Simulation summary

LAK on r²SCAN geometries gives an O atom (bonded to 3 In and 1 Ga; 3.42 Å from the defect) at an O vacancy (charge 0; the missing O was bonded to 4 In; nearest metals In at 1.8 Å, In at 2.0 Å, In at 2.4 Å, In at 2.6 Å and In at 3.3 Å) in amorphous InGaO_x (In/Ga = 3/1) (remark: such values missed their lab check; a learned potential made the glass; it may ionize in a larger cell; the sign means little, as η is near 1) a ¹⁷O NMR quadrupolar coupling parameter C_Q of 1.34 MHz. HSE06 on r²SCAN geometries predicts that an O atom (bonded to 3 In and 1 Zn at 1.99 to 2.31 Å) in amorphous In-Ga-Zn-O (In:Ga:Zn = 2:1:2) (pristine structure from quench run 6) (remark: such values missed their lab check; a learned potential made the glass) has a ¹⁷O NMR quadrupolar coupling parameter C_Q of 1.86 MHz. r2SCAN gives an O atom (bonded to 3 In and 1 Zn; 3.60 Å from the defect) at an O vacancy (charge 0; the missing O was bonded to 2 Ga and 1 Zn; nearest metals Ga at 1.5 Å, Ga at 1.7 Å, Zn at 2.1 Å, Ga at 3.2 Å and In at 3.5 Å) in amorphous In-Ga-Zn-O (In:Ga:Zn = 10:1:1) (remark: such values missed their lab check; a learned potential made the glass; it may ionize in a larger cell) a ¹⁷O NMR quadrupolar coupling parameter C_Q of -1.40 MHz and an EFG asymmetry parameter η of 0.84. r2SCAN gives an O atom (bonded to 3 Ga at 1.86 to 1.94 Å) in amorphous GaZnO_x (Ga/Zn = 1/1) (pristine structure from quench run 4) (remark: such values missed their lab check; a learned potential made the glass) a ¹⁷O NMR quadrupolar coupling parameter C_Q of 5.69 MHz and an EFG asymmetry parameter η of 0.12. LAK on r²SCAN geometries predicts that an O atom (bonded to 2 Ga and 1 Zn; 3.29 Å from the defect) at an O vacancy with one H 2.8 Å away (charge -1; as H on metal; the missing O was bonded to 1 In, 1 Ga and 2 Zn; the metals nearest to the vacant site are Ga at 1.5 Å, In at 1.8 Å, Zn at 2.7 Å, Zn at 2.9 Å and Zn at 3.0 Å) in amorphous In-Ga-Zn-O (In:Ga:Zn = 3:1:2) (remark: such values missed their lab check; a learned potential made the glass; it may ionize in a larger cell; metals trap two of the electrons, and in HSE06 such forms are almost never as stable as charge +1) has a ¹⁷O NMR quadrupolar coupling parameter C_Q of 5.10 MHz. r2SCAN gives an O atom (bonded to 2 Ga and 1 Zn at 1.85 to 1.93 Å) in amorphous GaZnO_x (Ga/Zn = 1/2) (pristine structure from quench run 6) (remark: such values missed their lab check; a learned potential made the glass) a ¹⁷O NMR quadrupolar coupling parameter C_Q of 2.63 MHz and an EFG asymmetry parameter η of 0.36. LAK on r²SCAN geometries predicts that an O atom (bonded to 3 In and 1 Ga; 3.47 Å from the defect) at an O vacancy with one H 2.2 Å away (charge -1; as H on metal; the missing O was bonded to 4 In; the metals nearest to the vacant site are In at 1.8 Å, In at 2.0 Å, In at 2.4 Å, In at 2.6 Å and In at 3.7 Å) in amorphous In-Ga-Zn-O (In:Ga:Zn = 3:1:1) (remark: such values missed their lab check; a learned potential made the glass; it may ionize in a larger cell; metals trap two of the electrons, and in HSE06 such forms are almost never as stable as charge +1) has a ¹⁷O NMR quadrupolar coupling parameter C_Q of -2.05 MHz. r2SCAN predicts that an O atom (bonded to 2 In and 1 Ga; 3.58 Å from the defect) at an O vacancy (charge +2; the missing O was bonded to 3 In; nearest metals In at 2.3 Å, In at 2.6 Å, Ga at 2.9 Å, In at 3.3 Å and Ga at 3.4 Å) in amorphous InGaO_x (In/Ga = 2/1) (remark: such values missed their lab check; a learned potential made the glass) has a ¹⁷O NMR quadrupolar coupling parameter C_Q of 5.09 MHz and an EFG asymmetry parameter η of 0.28. LAK on r²SCAN geometries predicts that an O atom (bonded to 1 In and 3 Zn; 2.91 Å from the defect) at an O vacancy (charge +2; the missing O was bonded to 1 In and 3 Zn; nearest metals Zn at 2.0 Å, Zn at 2.2 Å, Zn at 2.5 Å, In at 2.6 Å and In at 3.3 Å) in amorphous InZnO_x (In/Zn = 1/5) (remark: such values missed their lab check; a learned potential made the glass) has a ¹⁷O NMR quadrupolar coupling parameter C_Q of 2.43 MHz. r2SCAN gives an O atom (bonded to 4 Zn; to 1 Ga and 3 Zn without the defect; 2.18 Å from the defect) at an O vacancy holding two H (charge +2; as one H on metal and a hydroxyl; the missing O was bonded to 2 Ga and 2 Zn; nearest metals Zn at 1.5 Å, Ga at 1.9 Å, Zn at 2.2 Å, Ga at 2.3 Å and Ga at 3.3 Å) in amorphous In-Ga-Zn-O (In:Ga:Zn = 1:3:2) (remark: such values missed their lab check; a learned potential made the glass; the sign means little, as η is near 1) a ¹⁷O NMR quadrupolar coupling parameter C_Q of -3.89 MHz and an EFG asymmetry parameter η of 0.90. r2SCAN gives an O atom (bonded to 2 In and 2 Zn at 1.97 to 2.23 Å) in amorphous InZnO_x (In/Zn = 2/1) (pristine structure from quench run 6) (remark: such values missed their lab check; a learned potential made the glass) a ¹⁷O NMR quadrupolar coupling parameter C_Q of 1.88 MHz and an EFG asymmetry parameter η of 0.85. r2SCAN predicts that an O atom (bonded to 1 In, 1 Ga and 1 Zn at 1.83 to 2.11 Å) in amorphous In-Ga-Zn oxide (In:Ga:Zn = 1:1:2) (defect-free, quenched sample 8) (remark: such values missed their lab check; a learned potential made the glass) has a ¹⁷O NMR quadrupolar coupling parameter C_Q of -4.68 MHz and an EFG asymmetry parameter η of 0.85. r2SCAN predicts that an O atom (bonded to 3 Zn; 3.11 Å from the defect) at an O vacancy holding one H (charge -1; as H on metal; the missing O was bonded to 2 Ga and 1 Zn; nearest metals Ga at 1.7 Å, Zn at 1.9 Å, Ga at 2.5 Å, Zn at 3.2 Å and Ga at 3.3 Å) in amorphous In-Ga-Zn oxide (In:Ga:Zn = 1:3:6) (remark: such values missed their lab check; a learned potential made the glass; it may ionize in a larger cell; metals trap two of the electrons, and in HSE06 such forms are almost never as stable as charge +1) has a ¹⁷O NMR quadrupolar coupling parameter C_Q of 4.60 MHz and an EFG asymmetry parameter η of 0.33. HSE06 on r²SCAN geometries predicts that an O atom (bonded to 3 Ga; 3.85 Å from the defect) at an O vacancy (charge +2; the missing O was bonded to 3 Ga; nearest metals Ga at 1.9 Å, Ga at 1.9 Å, Ga at 2.0 Å, Ga at 3.5 Å and Ga at 3.6 Å) in amorphous In-Ga oxide (In:Ga = 1:5) (remark: such values missed their lab check; a learned potential made the glass) has a ¹⁷O NMR quadrupolar coupling parameter C_Q of 5.04 MHz. HSE06 on r²SCAN geometries predicts that an O atom (bonded to 4 Zn; 2.72 Å from the defect) at interstitial H (charge -1; as H on metal; nearest metals Zn at 1.6 Å, Zn at 1.6 Å, Zn at 2.8 Å, Zn at 2.9 Å and Zn at 3.2 Å) in amorphous GaZnO_x (Ga/Zn = 1/5) (remark: such values missed their lab check; a learned potential made the glass; usually not the lowest form at this charge; includes a lasting rearrangement of the glass) has a ¹⁷O NMR quadrupolar coupling parameter C_Q of -1.26 MHz. HSE06 on r²SCAN geometries gives an O atom (bonded to 3 In at 2.11 Å) in amorphous In-Ga-Zn-O (In:Ga:Zn = 4:1:1) (pristine structure from quench run 5) (remark: such values missed their lab check; a learned potential made the glass) a ¹⁷O NMR quadrupolar coupling parameter C_Q of 3.70 MHz. r2SCAN gives an O atom (bonded to 2 In, 1 Ga and 1 Zn; 3.83 Å from the defect) at interstitial H (charge -1; as a hydroxyl; nearest metals Ga at 2.3 Å, In at 2.7 Å, Zn at 2.7 Å, In at 2.9 Å and In at 3.0 Å) in amorphous In-Ga-Zn-O (In:Ga:Zn = 2:1:3) (remark: such values missed their lab check; a learned potential made the glass; the structure isn't a minimum in HSE06; it may ionize in a larger cell; metals trap two of the electrons, and in HSE06 such forms are almost never as stable as charge +1) a ¹⁷O NMR quadrupolar coupling parameter C_Q of -2.34 MHz and an EFG asymmetry parameter η of 0.86. HSE06 on r²SCAN geometries predicts that an O atom (bonded to 4 In; 3.85 Å from the defect) at interstitial H (charge +1; as a hydroxyl; nearest metals In at 2.5 Å, In at 2.6 Å, Zn at 2.6 Å, In at 2.7 Å and Zn at 2.7 Å) in amorphous In-Ga-Zn-O (In:Ga:Zn = 5:1:3) (remark: such values missed their lab check; a learned potential made the glass) has a ¹⁷O NMR quadrupolar coupling parameter C_Q of 1.99 MHz. r2SCAN predicts that an O atom (bonded to 1 In and 2 Zn; to 1 In and 3 Zn without the defect; 1.47 Å from the defect) at interstitial H (charge +1; as a hydroxyl; nearest metals Zn at 2.4 Å, Zn at 2.4 Å, Zn at 2.5 Å, Zn at 2.5 Å and In at 3.0 Å) in amorphous In-Zn oxide (In:Zn = 1:3) (remark: such values missed their lab check; a learned potential made the glass; includes a lasting rearrangement of the glass) has a ¹⁷O NMR quadrupolar coupling parameter C_Q of -2.75 MHz and an EFG asymmetry parameter η of 0.83. LAK on r²SCAN geometries predicts that an O atom (bonded to 3 In; 3.53 Å from the defect) at interstitial H (charge -1; as H on metal; nearest metals Zn at 1.6 Å, In at 2.0 Å, In at 3.3 Å, In at 3.3 Å and Zn at 3.4 Å) in amorphous In-Ga-Zn-O (In:Ga:Zn = 5:1:6) (remark: such values missed their lab check; a learned potential made the glass; usually not the lowest form at this charge) has a ¹⁷O NMR quadrupolar coupling parameter C_Q of 4.66 MHz. r2SCAN gives an O atom (neighbours Ga at 1.82 Å (which has 4 O), In at 2.11 Å (5 O), In at 2.18 Å (5 O); 3.09 Å from the defect) at an O vacancy (charge 0; the missing O was bonded to 2 In and 1 Ga; nearest metals Zn at 1.5 Å, Ga at 1.8 Å, In at 2.2 Å, In at 2.4 Å and In at 3.7 Å) in amorphous In-Ga-Zn oxide (In:Ga:Zn = 1:2:1) (remark: such values missed their lab check; a learned potential made the glass) a ¹⁷O NMR quadrupolar coupling parameter C_Q of 6.38 MHz and an EFG asymmetry parameter η of 0.33. LAK on r²SCAN geometries gives an O atom (bonded to 1 In and 2 Ga; 2.76 Å from the defect) at interstitial H (charge -1; as H on metal; nearest metals Ga at 1.5 Å, Ga at 1.9 Å, Ga at 2.8 Å, In at 3.0 Å and Ga at 3.1 Å) in amorphous InGaO_x (In/Ga = 1/2) (remark: such values missed their lab check; a learned potential made the glass; usually not the lowest form at this charge) a ¹⁷O NMR quadrupolar coupling parameter C_Q of 4.90 MHz. HSE06 on r²SCAN geometries gives an O atom (bonded to 1 In, 1 Ga and 2 Zn; 3.67 Å from the defect) at an O vacancy with one H 3.1 Å away (charge -1; as H on metal; the missing O was bonded to 1 Ga and 2 Zn; the metals nearest to the vacant site are Zn at 1.6 Å, Ga at 1.6 Å, Zn at 2.2 Å, Zn at 2.6 Å and In at 3.3 Å) in amorphous In-Ga-Zn-O (In:Ga:Zn = 2:1:1) (remark: such values missed their lab check; a learned potential made the glass; the structure isn't a minimum in HSE06; it may ionize in a larger cell; metals trap two of the electrons, and in HSE06 such forms are almost never as stable as charge +1) a ¹⁷O NMR quadrupolar coupling parameter C_Q of -3.68 MHz. r2SCAN gives an O atom (bonded to 1 In, 2 Ga and 1 Zn; 3.01 Å from the defect) at interstitial H (charge -1; as H on metal; nearest metals Ga at 1.5 Å, Ga at 2.7 Å, Ga at 2.8 Å, Ga at 3.2 Å and Zn at 3.3 Å) in low-density amorphous InGaZnO4 (5.53 g/cm³) (remark: such values missed their lab check; a learned potential made the glass; usually not the lowest form at this charge; includes a lasting rearrangement of the glass) a ¹⁷O NMR quadrupolar coupling parameter C_Q of 2.23 MHz and an EFG asymmetry parameter η of 0.79. HSE06 on r²SCAN geometries gives an O atom (bonded to 3 In and 1 Ga; to 2 In and 1 Ga without the defect; 3.52 Å from the defect) at an O vacancy (charge +2; the missing O was bonded to 1 In and 2 Ga; nearest metals Ga at 2.0 Å, In at 2.0 Å, Ga at 3.0 Å, Ga at 3.1 Å and Ga at 3.5 Å) in amorphous In-Ga-Zn-O (In:Ga:Zn = 2:3:1) (remark: such values missed their lab check; a learned potential made the glass) a ¹⁷O NMR quadrupolar coupling parameter C_Q of 3.23 MHz. r2SCAN gives an O atom (bonded to 3 Ga at 1.86 to 1.90 Å) in amorphous Ga-Zn oxide (Ga:Zn = 2:1) (defect-free, quenched sample 4) (remark: such values missed their lab check; a learned potential made the glass) a ¹⁷O NMR quadrupolar coupling parameter C_Q of 5.93 MHz and an EFG asymmetry parameter η of 0.50. r2SCAN gives an O atom (bonded to 2 In and 1 Ga at 1.85 to 2.22 Å) in amorphous InGaO_x (In/Ga = 1/1) (pristine structure from quench run 7) (remark: such values missed their lab check; a learned potential made the glass) a ¹⁷O NMR quadrupolar coupling parameter C_Q of 4.55 MHz and an EFG asymmetry parameter η of 0.33. HSE06 on r²SCAN geometries gives an O atom (bonded to 3 Ga; to 3 Ga and 1 Zn without the defect; 3.07 Å from the defect) at an O vacancy (charge +2; the missing O was bonded to 1 In, 1 Ga and 1 Zn; nearest metals Ga at 2.0 Å, Zn at 2.3 Å, In at 2.8 Å, Ga at 3.1 Å and Zn at 3.1 Å) in amorphous In-Ga-Zn-O (In:Ga:Zn = 1:4:1) (remark: such values missed their lab check; a learned potential made the glass; includes a lasting rearrangement of the glass) a ¹⁷O NMR quadrupolar coupling parameter C_Q of 5.98 MHz. r2SCAN gives an O atom (bonded to 3 Ga at 1.78 to 1.96 Å) in Ga2O3 with an amorphous structure (pristine structure from quench run 5) (remark: such values missed their lab check; a learned potential made the glass) a ¹⁷O NMR quadrupolar coupling parameter C_Q of 4.83 MHz and an EFG asymmetry parameter η of 0.40. r2SCAN predicts that an O atom (bonded to 3 In; 3.25 Å from the defect) at an O vacancy holding two H (charge 0; as two H on metals; the missing O was bonded to 3 In; nearest metals In at 2.2 Å, In at 2.3 Å, In at 2.4 Å, In at 3.2 Å and In at 3.2 Å) in In2O3 with an amorphous structure (remark: such values missed their lab check; a learned potential made the glass) has a ¹⁷O NMR quadrupolar coupling parameter C_Q of 6.17 MHz and an EFG asymmetry parameter η of 0.25. HSE06 on r²SCAN geometries gives an O atom (bonded to 2 Ga and 1 Zn at 1.83 to 1.95 Å) in amorphous In-Ga-Zn oxide (In:Ga:Zn = 1:1:4) (defect-free, quenched sample 5) (remark: such values missed their lab check; a learned potential made the glass; the sign means little, as η is near 1) a ¹⁷O NMR quadrupolar coupling parameter C_Q of 3.94 MHz. HSE06 on r²SCAN geometries predicts that an O atom (bonded to 3 Ga; to 2 Ga and 1 Zn without the defect; 3.01 Å from the defect) at an O vacancy (charge +2; the missing O was bonded to 3 Ga; nearest metals Ga at 2.6 Å, Ga at 2.7 Å, Ga at 2.8 Å, Ga at 3.0 Å and Ga at 3.4 Å) in amorphous Ga-Zn oxide (Ga:Zn = 5:1) (remark: such values missed their lab check; a learned potential made the glass) has a ¹⁷O NMR quadrupolar coupling parameter C_Q of 4.58 MHz.